Formula, Space group, measured, Method, Remark, Result
rocksalt ZnO, Fm-3m, "ZnO (hexagonal, P63mc): formation enthalpy = -348 kJ/mol (293 K)", HSE06, -, heat of formation -1.41 eV atom⁻¹
rhombohedral C5 Sc2 Ti3, R-3m, -, r2SCAN, -, volume per atom 11.1 Å³/atom
rhombohedral GeTe, -, optical gap = 0.5 eV, G0W0 with spin-orbit coupling, -, calculated energy band gap 0.63 eV
hexagonal Hg1 K1 Sn1, P63/mmc, -, r2SCAN+rVV10, -, solar absorptance of a flat surface 56 %; LSPR quality factor −ε′/ε″ (λ = 1064 nm) 0.00; reflectance at 1064 nm 35 %; light transmittance τv of a layer of thickness 10 nm under daylight illumination 24 %; reflectance contrast between polarisations at 1064 nm 15 points
TiReMn, P-3m1, -, "r2SCAN, for the best-conducting or the mean polarisation", above a zero of ε1 at 0.55 eV that is too damped to count, first plasmon energy Ep (best-conducting or mean polarisation) 10.61 eV
tetragonal Na1 S1 Tl1, P4/nmm, -, HSE06, -, calculated direct band gap 1.90 eV
LaI5, P21212, -, r2SCAN+rVV10, -, conduction-band density of states effective mass 2.82 m_0; lightest principal electron mass 0.50 m_0; CB to CB+1 separation ΔE at the CBM k-point 1.14 eV; hole DOS mass 1.50 m_0; effective hole mass mh* along the direction of smallest mass 0.35 m_0; highest hole effective mass in any crystal direction 7.52 m_0
half-Heusler LiAuSb, -, -, r2SCAN, -, mass per unit volume 8.54 g/cm3; signed distance to the hull of all other phases (positive above) -90 meV/atom; cohesion energy 3.02 eV atom⁻¹; electronic DOS g(EF) 0.37 per eV per atom